DFT results

Task: estimate the PBEsol result for VMo$_3$Ru$_4$ (P-6m2).
Answer: density of states within about 0.2 eV of the Fermi level 1.107 states/eV per atom, spin polarisation near the Fermi level -2.42 % and largest spin moment on one atom 0.556 μB

Task: estimate the r2SCANh result for GeSiO4 (Cmmm) (-1% biaxial strain in the (001) plane).
Answer: calculated smallest direct gap 5.146 eV

Task: estimate the PET-OMat-S (machine-learned potential) result for NbTi$_3$Sb$_2$P$_2$ (P3m1).
Answer: volume 18 Å³/atom

Task: estimate the r2SCAN result for Zn$_5$Cu$_4$ (I4/mmm) (under an applied pressure of 16 GPa).
Answer: lowest optical phonon at the zone centre (negative if imaginary) 128.2 cm⁻¹

Q: What does LDA give for BaAgO2 (Cmcm) (on the lattice of BaRhO2)?
A: The density of states within about 0.2 eV of the Fermi level is 0.671 states/eV per atom.

Q: What does LDA give for Ga2O3 (R-3) (at 6 GPa)?
A: The calculated band gap is 3.0 eV.
In experiments on Ga2O3 (β, C2/m) at ambient pressure, the band gap is 4.85 eV.

Q: What does PBEsol give for Sr$_2$Ga$_2$Si$_2$PN$_5$ (P1)?
A: The hole mass (harmonic mean over directions) is 1.100 m_e, the shear modulus (Hill average) is 67.29 GPa, the Young's modulus (Hill average) is 172.3 GPa, the Poisson's ratio (Hill average) is 0.281 and the longitudinal speed of sound in a polycrystal is 6.898 km/s.

Q: What does vdW-DF3-opt1 give for Rb$_2$LaBiSe$_4$ (P2/m)?
A: The volume is 32 Å³/atom.

Q: What does r2SCAN give for Zr$_2$AlN (R3m)?
A: The phonon-limited resistivity at 300 K is 27 μΩ cm.

Q: What does PBEsol give for MgHg2Se2Te (Cm)?
A: The shear modulus (Hill average) is 13.69 GPa, the Young's modulus (Hill average) is 37.31 GPa, the Poisson's ratio (Hill average) is 0.363, the longitudinal speed of sound in a polycrystal is 3.103 km/s, the transverse speed of sound in a polycrystal is 1.439 km/s and the elastic Debye temperature is 155.7 K.

Task: estimate the DD-r2SCANH result for 2H-WSe$_2$ (P6$_3$/mmc) (+3% shear, axes [11-20] and [0001]).
Answer: calculated band gap 1.5 eV
As measured, unstrained WSe2 (layer-type, P63/mmc) has a band gap of 1.2 eV.

Q: What does PBEsol give for Ba3Ca3Bi2SbH3 (R32)?
A: The bulk modulus is 34 GPa.

Task: estimate the HSE06 result for Ir$_2$Mg$_3$ (P-3m1).
Answer: lowest optical phonon at the zone centre (negative if imaginary) 92.56 cm⁻¹

Task: estimate the rev-vdW-DF2 result for 3R-WS$_2$ (R3m) ((0001) biaxial strain, ε = +4.5%).
Answer: energy relative to the unstrained cell 59.46 meV/atom and mean in-plane stress, positive in tension 11.19 GPa

Task: estimate the WC result for Ag$_2$AuSn$_2$ (P3m1) (cell parameters taken from Pd$_2$AuSn$_2$).
Answer: calculated band gap 0.0 eV

Q: What does LDA give for 1T-HfSe$_2$?
A: The volume is 23 Å³/atom.

Q: What does HSE06 give for InGa$_5$P$_3$Sb$_3$ (P3m1)?
A: The elastic constant C44 is 33.34 GPa, the Poisson's ratio (Hill average) is 0.252, the Vickers hardness (empirical estimate) is 5.568 GPa, the longitudinal speed of sound in a polycrystal is 4.709 km/s, the transverse speed of sound in a polycrystal is 2.713 km/s and the elastic Debye temperature is 304.9 K.

Q: What does HSE06+D3(BJ) give for NaCdI$_3$ (C2/m) (cell parameters taken from AgCdI$_3$)?
A: The lowest optical phonon at the zone centre (negative if imaginary) is -35.18 cm⁻¹.

Task: estimate the r2SCAN result for SrCu$_2$Cd (R-3m).
Answer: density 5.974 g/cm³, mean distance to the nearest neighbour 2.708 Å, lattice constant a 4.479 Å, lattice constant c 15.70 Å and mean distance from the Cd site to its 6 nearest neighbours 2.613 Å

Q: What does HSE06 give for wurtzite ZnO (P63mc)?
A: The calculated band gap is 2.5 eV.
In the lab, it shows a band gap of 3.37 eV (wurtzite).

Q: What does AM05 give for KLaSTe (R3m)?
A: The calculated band gap is 1.7 eV.

Q: What does CAM-B3LYP give for AgHg2ScSe4 (I-42m)?
A: The calculated band gap is 3.9 eV.

Task: estimate the HSE06 result for Ni$_2$NbPO$_7$ (Cm) (remark: not the ground state).
Answer: lowest optical phonon at the zone centre (negative if imaginary) 93.01 cm⁻¹

Q: What does HLE16 give for AuBiO$_4$ (I-4) (remark: doubtful)?
A: The mean electronic relative permittivity is 7.164 and the long-wavelength refractive index (mean over directions) is 2.677.